When the F self-interstitial neighboring an Y-on-Ca substitution (F$_{\mathrm{i}}$–Y$_{\mathrm{Ca}}$) in cubic CaF$_2$ (space group Fm$\bar{3}$m) (ground-state configuration in each charge state) is calculated with DD-r2SCAN (remark: the supercell may bias an open shell's anisotropy; not checked against measurements), the algebraically smallest eigenvalue of P$_{ij}$, the elastic dipole tensor, in the +1 charge state with E$_F$ at the valence-band edge (positive if the crystal expands) is 1.2 eV, the P$_2$ (principal elastic dipole components ordered P$_1$ ≤ P$_2$ ≤ P$_3$, positive = expansive), q = +1, E$_F$ = E$_{VBM}$ is 4.8 eV and the largest elastic dipole eigenvalue at charge +1, Fermi energy at the valence-band maximum (positive if the lattice expands) is 4.9 eV.

We ran BEEF-vdW on rev-vdW-DF2 geometries on an ordered monolayer of the carboxylic acid C13H26O2 (R-COOH → RCOO* + ½ H2, R = dodecyl) on bare (111)-oriented aluminum surface (4.84 molecules/nm², 1 per cell) (remark: not checked against measurements) and found that its surface work function prior to functionalisation is 4.32 eV.

We ran DFT-r2SCAN on the (100) face of tetragonal HfO$_2$ (space group P4$_2$/nmc) (tetragonal structure, 17.9 Å slab, relaxed in the 1×1 cell, cut between atomic planes 1.79 Å apart, with Hf and O outermost on both sides, for the O atom 1.82 Å below the outermost atom) (remark: may depend on the slab's thickness) and found that its outward relaxation relative to the bulk-terminated position is 0.17 Å, its in-plane displacement from the bulk position is 0.67 Å, its QTAIM atomic charge is -1.29 e and its d$_{min}$(O-Hf) is 2.009 Å.

When an H atom (neighbours Ga at 1.59 Å (which has 3 O); nearest O at 2.61 and 2.66 Å) at an O vacancy holding two H (charge +2; as one H on metal and a hydroxyl; the missing O was bonded to 1 In and 2 Ga; nearest metals Ga at 2.0 Å, Ga at 2.1 Å, In at 2.4 Å, In at 3.0 Å and Ga at 3.7 Å) in amorphous In-Ga mixed oxide with a molar In-to-Ga ratio of 2:1 is calculated with DFT-r2SCAN (remark: such values missed their lab check, which had only other elements; a learned potential made the glass), the C_Q(²H) is 0.071 MHz and the asymmetry parameter η of the electric field gradient tensor is 0.16.

When Al(C$_2$H$_5$)$_3$ on I-precovered (6.6 nm⁻²) Al-terminated γ-TiAl(110) (periodic surface cell of 1.37 square nanometres) is calculated with RPBE//rev-vdW-DF2 (remark: the same calculation in rev-vdW-DF2 missed its lab check on clean surfaces; the surface itself rearranges; may include a further rebuilding of the surface), the adsorption energy ΔE$_{ads}$ (exothermic negative) is 0.28 eV.

When Ir(acac)3* on Ir(211) with 2.2 Si* per nm² (1.82 nm² cell, acac: acetylacetonate) is calculated with rev-vdW-DF2 (remark: this method missed its lab check on clean surfaces), the adsorption energy ΔE$_{ads}$ (exothermic negative) is -2.91 eV and the ΔE$_{ads}$ relative to the clean surface (positive = weaker adsorption) is 0.31 eV.

We ran DFT-HSE06 on an Ir-on-Mg substitution (IrMg) in tetragonal ordered Mg$_{0.5}$Zn$_{0.5}$Se (space group P$\bar{4}$m2) (ordered phase of the alloy) (remark: spin-orbit coupling matters here, and is left out; less sure for a partly filled d or f shell; the host's gap may be too narrow) and found that its trap level E$_t$ − E$_v$ (+1/+2) is 0.39 eV, its trap depth E$_c$ − E$_t$ (+1/+2) is 2.55 eV, its trap level E$_t$ − E$_v$ (0/+1) is 1.02 eV, its trap depth E$_c$ − E$_t$ (0/+1) is 1.92 eV, its trap level E$_t$ − E$_v$ (-1/0) is 2.52 eV and its trap depth E$_c$ − E$_t$ (-1/0) is 0.43 eV.

When interstitial Ir in β-Si3N4 (space group P63/m) (charge -2, spin 1/2, about C3h symmetry, nucleus: Si with 4 N at 1.71 to 1.74 Å, 3.98 Å from the atom with the most spin, mean of 6 alike) is calculated with PBEsol on HSE06 geometries (remark: this charge is never the stable one; the isotropic part lacks core polarization), the isotropic HFCC of ²⁹Si is 0.94 MHz and the axial spin-dipolar term b of the ²⁹Si A-tensor (A∥ = a$_{iso}$ + 2b) is -0.36 MHz.

When the C self-interstitial neighboring a Ti-on-Si substitution (C$_{\mathrm{i}}$–Ti$_{\mathrm{Si}}$) in 4H-SiC (space group P6$_3$mc) (4H polytype, charge -1, spin 1/2, on the quasi-cubic site of Si, about Cs symmetry, nucleus: Ti with 5 C at 1.91 to 2.09 Å, part of the defect, 1.91 Å from the atom with the most spin) is calculated with r2SCAN on HSE06 geometries, the Voronoi spin population of the atom is 0.130 electrons.

When a Ta-on-Zr substitution neighboring a N-on-O substitution (TaZr–NO) in monoclinic ZrO$_2$ (charge -1, spin 1/2, on the O site with 4 Zr at a mean 2.21 Å, about C1 symmetry, nucleus: O with 1 Ta at 2.13 Å and 3 Zr at 2.19 to 2.28 Å, 2.13 Å from the atom with the most spin) is calculated with DD-PBE0 on HSE06 geometries, the ¹⁷O isotropic hyperfine coupling constant is 1.41 MHz, the anisotropic ¹⁷O hyperfine coupling constant b (A∥ = a + 2b) is -4.71 MHz, the e²qQ/h for ¹⁷O is -1.05 MHz and the Voronoi spin population of the atom is 0.051 electrons.

We ran optB88-vdW//rev-vdW-DF2 on the WCl(a) → W(a) + Cl(a) step on a tetragonal WSi$_2$(112) slab with Si termination and a pre-existing O adlayer of 14.5 atoms per nm² (periodic surface cell of 1.24 square nanometres) (remark: the same calculation in rev-vdW-DF2 missed its lab check on clean surfaces' barriers; the surface itself rearranges; the layer rearranges into a higher form than its reference, and a lower one may exist; the layer has a lower arrangement that the search missed; the barrier may be too high, as the path starts above the reactants' lowest state; may include a further rebuilding of the surface; no saddle, and the path may rise further) and found that its ΔE$_{max}$ of the proposed path vs. adsorbed reactant is 0.98 eV.

We ran DD-PBE0 on HSE06 geometries on a Ge-on-P substitution (GeP) in zinc-blende InP (space group F$\bar{4}$3m) (charge 0, spin 1/2, about C1 symmetry, nucleus: Ge with 4 In at 2.57 to 2.70 Å, part of the defect and with the most spin) (remark: sensitive to the k-mesh; the isotropic part lacks core polarization) and found that its isotropic ⁷³Ge hyperfine constant is 6.71 MHz and its ⁷³Ge axial hyperfine parameter b (defined by A∥ = a + 2b) is -14.0 MHz.

When a surface O atom (bonded to 3 Sn, and to Zn of the adsorbate; 2.1 Å below the adsorbate-free surface's top heavy atom) beside the adsorbed product of the step O-H* + O-ZnEt* → (O)2Zn* + C2H6 (earlier: ZnEt2 binds at O-H and loses Et as C2H6) on hydroxylated rutile SnO$_2$(110) (OH_t 4.7 nm⁻², OH_br 4.7 nm⁻²) (adsorbed at a surface density of 0.78 × 10¹⁴ per cm²) is calculated with r2SCAN ΔSCF on r2SCAN+rVV10 geometries (remark: its lab check passed, but had no case like this; the product may have lower forms), the E$_B$(O 1s) (adsorbate-free surface E$_{vac}$ = 0, calibrated to one experimental line) is 536.13 eV, the O 1s BE shift from the substrate signal is 0.13 eV, the O 1s core-level shift excluding final-state screening, relative to the same line of the substrate is 0.04 eV and the final-state term of ΔE$_B$(O 1s) relative to the substrate peak is 0.09 eV.

We ran optB88-vdW//rev-vdW-DF2 on the reaction CH* → C* + H* on Al/Cu-terminated θ-CuAl2(101) (remark: not checked against measurements; the surface itself rearranges) and found that its surface reaction energy ΔE, each adsorbate in its own cell is 0.30 eV.

When a knocked-on tellurium atom in Sb$_2$Te$_3$ (tetradymite structure, site with 6 Sb neighbours, 140 atoms, T = 0 K, r2SCAN+rVV10 lattice, knock-on along [0.09 0.91 -1 -0.23] at 41° to the closest bond direction, path passing 0.9 Å from the Te atom 4.3 Å ahead) is calculated with r2SCAN molecular dynamics (remark: not checked against measurements; from the kinematics of one head-on collision with a free atom), the minimum incident H ion energy to transfer the threshold displacement energy (any surviving defect) is 527 eV, the minimum incident He ion energy to transfer the threshold displacement energy (any surviving defect) is 139 eV, the minimum incident B ion energy to transfer the threshold displacement energy (any surviving defect) is 56.9 eV, the minimum incident F ion energy to transfer the threshold displacement energy (any surviving defect) is 36.3 eV, the minimum incident Ar ion energy to transfer the threshold displacement energy (any surviving defect) is 22.6 eV and the minimum incident As ion energy to transfer the threshold displacement energy (any surviving defect) is 17.6 eV.

When a zero-bias junction of w-GaN(0001) with V-terminated VN(111) on both sides (8 cation planes thick, rock-salt VN strained to fit the film, single domain, planes counted from the interface that the polarization points away from) is calculated with r2SCAN+rVV10 (remark: not checked against measurements; an interface reacted), the mean QTAIM charge of the cations in cation plane 1 is 1.15 e, the mean QTAIM charge of the cations in cation plane 2 is 1.60 e, the mean QTAIM charge of the cations in cation plane 3 is 1.62 e, the mean QTAIM charge of the cations in cation plane 4 is 1.62 e, the mean QTAIM charge of the cations in cation plane 5 is 1.62 e and the mean QTAIM charge of the cations in cation plane 6 is 1.62 e.

When the etch step (*Ge)2(*GeH)Ge(OH) + H2O(g) + NH3(g) → (*Ge)2Ge(OH)2 + *GeH2 + NH3(g) (H2O breaking the Ge-Ge dimer bond, with NH3 as the proton's relay) on germanium (100) surface in the 2×1 reconstruction with one hydrogen atom at each end of every dimer (lateral cell size: 1.28 nm²) is calculated with r2SCAN+rVV10, the zero-point energy correction to the co-adsorption energy of the two reactant molecules is 0.16 eV.

We ran DFT-PBEsol on P diffusion along the coincidence interface of Ru(0001) with Ti-terminated TiN(111) (matched at 16:13 surface cells, rotated by 13.9°, TiN strained by 0.3% and 0.3%) (remark: the same calculation in r2SCAN missed its lab check; an idealized interface) and found that its segregation energy from the Ru lattice interior, most stable bulk site as reference (negative = stable segregation) is -1.34 eV.

When the gas-phase reaction of Zr(N(CH$_3$)$_2$)4 with Si$_2$H$_6$ to form Zr(N(CH$_3$)$_2$)3(SiH$_3$) and SiH$_3$N(CH$_3$)$_2$ is calculated with ωB97X-D3(BJ), the d(Zr–Si) of the new bond in the first product is 2.74 Å, the Mayer bond order of the first product's new zirconium–silicon bond is 0.88, the Hirshfeld charge of Zr in the first product is 0.56 e, the Si–N internuclear separation for the new bond in the second-listed product is 1.72 Å, the BO_Mayer(Si–N) of the new bond in product 2 is 1.11 and the Hirshfeld partial charge q(Si) in the second product is 0.34 e.

When Cl on O's site in amorphous Ga-Zn oxide (Ga:Zn = 2:1) (at an O site originally bonded to Ga at 1.82 Å, Ga at 1.84 Å, Zn at 1.95 Å, Fermi level at the conduction band minimum, against ½Cl2 and ½O2) is calculated with DFT-HSE06 (remark: a learned potential made the glass; not checked against measurements; one site in one model), the energy of formation for charge state +1 is 2.66 eV.

We ran r2SCAN+rVV10//rev-vdW-DF2 on the reaction CHCHCHCHCCH* → CHCCHCHCCH* + H* on W(110) (remark: not checked against measurements) and found that its surface reaction energy ΔE, each adsorbate in its own cell is -1.24 eV.

We ran ωB97X-D3(BJ) on the reactant adduct in the vapor-phase protolysis step Ga(CH$_3$)$_2$(NH$_2$) + NH$_3$ → Ga(CH$_3$)(NH$_2$)$_2$ + CH$_4$ (singlet state) and found that its d(H–C) for the bond formed by the reaction is 3.17 Å and its MBO of the H–C bond that forms in the reaction is 0.00.

We ran DFT-HSE06 on N at a regular Si–Si bond near the interface of SiO$_2$ on Si$_{0.5}$Ge$_{0.5}$(001) held at the Si lattice constant by strain (Si$_{0.5}$Ge$_{0.5}$ side of interface 1, d = 1.6 Å) (remark: one site in one model; the defect moves or rebonds away from this site; not checked against measurements) and found that its binding energy E$_b$ referenced to an isolated N atom, positive for a bound state, with the defect charge unchanged at +1 is 7.97 eV, its energy gain upon attaching an isolated nitrogen atom with the electron chemical potential at the VBM of Si$_{0.5}$Ge$_{0.5}$ is 6.59 eV and its energy gain on capture of a neutral N atom from vacuum (Fermi level at the centre of the Si$_{0.5}$Ge$_{0.5}$ gap, positive if exothermic) is 6.22 eV.

When a Zn atom (bonded to 4 O; to 5 O without the defect; 2.95 Å from the defect) at interstitial H (charge -1; as H on metal; nearest metals Ga at 1.7 Å, In at 1.9 Å, Zn at 2.8 Å, Zn at 2.9 Å and Zn at 3.2 Å) in amorphous mixed oxide of indium, gallium and zinc in the atomic proportions 1:1:2 is calculated with LAK on r2SCAN geometries (remark: such values missed their lab check; a learned potential made the glass; usually not the lowest form at this charge), the C_Q (e²qQ/h) of ⁶⁷Zn is 31.8 MHz.